According to DD-r²SCAN, a defect pair of hafnium on the lanthanum site and hafnium on the lanthanum site (HfLa–HfLa) in hexagonal lanthanum oxide (space group P-3m1) (in its lowest form at each charge) (remark: depends on the cell's size; its two charges lie on unlike sites or axes; not checked against measurements) has a pressure dependence of the (+2/0) level above EV, d(ET − EV)/dP of 2 meV/GPa and a ∂(E_CBM − ε(+2/0))/∂P of 1 meV/GPa.